First-principles data

crystal, symmetry, case, method, remark, result
a-Al2O3 (7.2 OH/nm²), -, "trimethylaluminium adsorbed, 1.11 nm² cell", transition-state theory on rev-vdW-DF2//r²SCAN+rVV10, not checked against measurements; includes a surface proton's move; one patch of a glass that a learned potential made; the slab has a lower form, Arrhenius activation energy for molecular desorption (250 °C) 1.47 eV; base-10 logarithm of the rate constant for desorption of the intact molecule in s⁻¹ at 150 °C 1.2; base-10 logarithm of the rate constant for desorption of the intact molecule in s⁻¹ at 250 °C 4.5; base-10 logarithm of the rate constant for desorption of the intact molecule in s⁻¹ at 350 °C 6.8; base-10 logarithm of the rate constant for desorption of the intact molecule in s⁻¹ at 450 °C 8.4
monoclinic HfO2, P21/c, "Se on O's site, on the O site with 4 Hf neighbours at a mean 2.20 Å, net spin 0 μB at charge +6 and 1 μB at charge +5, in a metastable form at charge +6", DD-r²SCAN, it has rearranged away from the named sites; a lower electronic state was found; one charge is never the lowest (negative U); an unsure charge correction; such values missed their lab check, "E_em for electron capture at q = +6 (vertical, if radiative) 2.38 eV"
H-covered Si(001)-2×1, -, "reaction BH3(g) + H* → BH2* + H2(g) (exchange with a surface group; the two bonds swap partners) at a surface Si atom, 2.36 nm² cell", r²SCAN+rVV10, other bonds change too, "B–Si distance for the bond formed in the reaction, in the product 1.92 Å"
clean (0001) surface of ruthenium, -, "Cl atom (bonded to Nb) of intact adsorbed NbCl5, coverage 0.99 per nm²", PBEsol ΔSCF on r²SCAN+rVV10 geometries, "its lab check passed, but had no case like this; a charge-transfer final state, so the main line may lie higher", "Cl 2p3/2 BE (vs. E_F, one-point calibration to experiment) 197.55 eV"
non-crystalline In-Ga oxide of metal composition In:Ga = 2:1, -, "O atom (bonded to 4 In; 3.80 Å from the defect) at interstitial H (charge -1; as a hydroxyl; nearest metals Ga at 2.4 Å, In at 2.6 Å, In at 2.6 Å, Ga at 2.8 Å and In at 2.9 Å)", HSE06 on r²SCAN geometries, "such values missed their lab check; a learned potential made the glass; metals trap two of the electrons, and in HSE06 such forms are almost never as stable as charge +1", C_Q (e²qQ/h) of ¹⁷O 1.93 MHz
Ag⁺ + Br dissociation channel of isolated AgBr⁺, -, -, ωB97M-V//ωB97X-D3(BJ), "not checked against measurements; includes a large, rough spin-orbit shift", dissociation energy (T = 0 K) 0.93 eV
(111) surface of TiN with a full oxygen overlayer where the next nitrogen layer would lie and hydrogen on every third oxygen atom, -, "C atom (bonded to 3 H and C; one of 3 alike) of intact adsorbed GaEt3, coverage 1.08 per nm²", RPBE ΔSCF on r²SCAN+rVV10 geometries, "its lab check passed, but had no case like this; an idealized termination; the hole is probably overscreened in this small cell", "C 1s BE (vs. E_F, one-point calibration to experiment) 285.05 eV"
gas-phase reaction AuMe3(PMe3) → AuMe3 + PMe3, -, -, PBE0-D3(BJ), -, "r(Au-P), leaving ligand, reactant geometry 2.329 Å; Wiberg-Mayer bond order to the leaving group (total) 0.39; relaxed force constant of the bond that breaks 162 N/m; q_Bader(leaving ligand) in the reactant 0.41 e; vertical electronic dissociation energy (unrelaxed fragments) 212 kJ/mol"
gas-phase ion-pair formation e⁻ + TeH(SMe) → Te(SMe)⁺ + H⁻ + e⁻, -, -, CCSD(T)//ωB97X-D3(BJ), not checked against measurements; a ground state's spin is unsure, thermochemical reaction threshold ΔE(0 K) 10.02 eV
NH3/α-quartz SiO2(0001) (9.7 F nm⁻²), -, "coverage 0.70 per nm², intact", r²SCAN+rVV10, not checked against measurements, adsorption energy (negative if bound) -0.67 eV
non-crystalline In-Ga oxide of metal composition In:Ga = 1:1, -, "O atom (bonded to 3 Ga at 1.88 to 2.08 Å), defect-free, quenched sample 1", r²SCAN with semicore states, such values missed their lab check; a learned potential made the glass, C_Q (e²qQ/h) of ¹⁷O 6.29 MHz
"Si0.5Ge0.5(100) with OH and H coadsorbed at the Si and Ge sites, respectively, of every dimer, on alternate sides of the row", -, "N atom (in C6H18HfN3; bonded to 2 C and Hf; one of 3 alike) of the adsorbed product of the step O-H* + Hf(NMe2)4 → O-Hf(NMe2)3* + HNMe2, coverage 0.82 per nm²", r²SCAN ΔSCF on r²SCAN+rVV10 geometries, not checked against measurements; one random arrangement of the alloy; the product may have lower forms, "N 1s BE shift from N attached to 2 C and one Hf in TDMAHf vapor -0.54 eV; N 1s core-level shift in the initial-state approximation, referenced to N bonded to 2 C and Hf in gas-phase Hf[N(CH3)2]4 0.40 eV; N 1s binding-energy shift due to final-state effects, relative to nitrogen bonded to 2 C and Hf in gaseous tetrakis(dimethylamido)hafnium -0.94 eV"